DFT results

| Compound | Symmetry | Case | Method | Remark | Result |
|---|---|---|---|---|---|
| Ti2TaGe | Fm-3m | in the unit cell of Ti2TaSn | MS-B86bl | - | N(E) within ~0.2 eV of EF 0.801 states/eV per atom; average Fermi velocity 3.176 10⁵ m/s |
| TiNi4Al5 | P4/mmm | in the unit cell of CoNi4Al5 | HSE06 | - | N(E) within ~0.2 eV of EF 0.313 states/eV per atom |
| LaAg4 | I4/mmm | - | HSE06 | - | N(E) within ~0.2 eV of EF 0.394 states/eV per atom |
| Ge5C | I-4m2 | - | HSE06 | - | N(E) within ~0.2 eV of EF 0.019 states/eV per atom |
| LaPdGaN | P4/nmm | - | HSE03 | - | N(E) within ~0.2 eV of EF 0.325 states/eV per atom |
| NiAs-type NbS | P63/mmc | -2% uniaxial strain along [1-100] | r2SCAN+SOC | - | N(E) within ~0.2 eV of EF 0.636 states/eV per atom; average Fermi velocity 5.431 10⁵ m/s; E_strain 3.243 meV atom⁻¹; uniaxial tensile stress (negative in compression) -3.430 GPa |
| Tl2Au4SbBi | Fmmm | - | r2SCAN | doubtful | N(E) within ~0.2 eV of EF 0.401 states/eV per atom |
| SnSi6C | P3m1 | pressurized to 15 GPa | LDA | - | N(E) within ~0.2 eV of EF 0.257 states/eV per atom |